HF with TFA additive at 265 °C, 15000 Pa | B3LYP-D3(BJ) (remark: the pressure is the additive's, beside 1,000 Pa of HF) | energy of the helper-assisted saddle point on oxide: 0.26 eV